With HSE06 on r2SCAN geometries, we obtain for the recoil ejection of H from the surface of amorphous SiO2 with 2.1 OSiMe3 and 2.1 OH per nm² (primary knock-on atom H in the topmost position, 1 H–C bond to the slab, directed along the normal toward vacuum, 1.45 nm² cell, 0 K) (remark: not checked against measurements; a learned potential made the glass) a rigid dissociation energy for loss of neutral H (no atoms relaxed) of 4.88 eV. Calculations on the recoil ejection of F from the surface of HF/Si(100) at a coverage of 5.1 HF per nm² (starting from the clean p(2×2) buckled-dimer surface) (primary knock-on atom F in the topmost position, 1 F–Si bond to the slab, directed along the normal toward vacuum, 1.18 nm² cell, 0 K) with PBEsol on r2SCAN geometries (remark: the same calculation in r2SCAN missed its lab check on differences between elements' cohesive energies) yield a rigid dissociation energy for loss of neutral F (no atoms relaxed) of 6.54 eV. Calculations on the recoil ejection of Ge from the surface of bare (100) face of Si0.5Ge0.5 reconstructed into a p(2×2) pattern of tilted dimers (kick 25° from the outward normal at a random open azimuth to the Ge atom, which has 2 Ge-Ge and 1 Ge-Si bonds to the surface and is outermost, 1.22 nm² cell at 0 K) with PBEsol on r2SCAN geometries (remark: not checked against measurements) yield a rigid dissociation energy for loss of neutral Ge (no atoms relaxed) of 5.57 eV. Calculations on the recoil ejection of Br from the surface of initially bare Cu(111), then modified (added Br: 4.6 per nm²) (kick along the outward normal to the Br atom, which has 3 Br-Cu bonds to the surface and lies 0.01 Å below the highest atom, 0.66 nm² cell at 0 K) with RPBE on r2SCAN geometries (remark: the same calculation in r2SCAN missed its lab check on differences between elements' cohesive energies) yield a rigid dissociation energy for loss of neutral Br (no atoms relaxed) of 2.55 eV. Calculations on the recoil ejection of Cl from the surface of initially bare monoclinic HfO2(-111), then modified (O replaced by 2 Cl: 0.8 per nm²) (Cl atom 0.20 Å below the topmost atom, with 2 Cl-Hf bonds to the surface, recoil along the outward surface normal, 1.31 nm² cell, 0 K) with HSE06 on r2SCAN geometries (remark: not checked against measurements) yield a rigid dissociation energy for loss of neutral Cl (no atoms relaxed) of 5.59 eV. With r2SCAN, we obtain for the recoil ejection of N from the surface of pristine TiN(100) (kick 50° from the outward normal at a random open azimuth to the N atom, which has 5 N-Ti bonds to the surface and is outermost, 0.71 nm² cell at 0 K) (remark: not checked against measurements) a rigid dissociation energy for loss of neutral N (no atoms relaxed) of 8.37 eV. Calculations on the recoil ejection of Ge from the surface of bare Ge(100)-p(2×2) surface with asymmetric dimers (kick 25° from the outward normal at a random open azimuth to the Ge atom, which has 3 Ge-Ge bonds to the surface and is outermost, 1.28 nm² cell at 0 K) with HSE06 on r2SCAN geometries (remark: the same calculation in r2SCAN missed its lab check on differences between elements' cohesive energies) yield a rigid dissociation energy for loss of neutral Ge (no atoms relaxed) of 5.24 eV.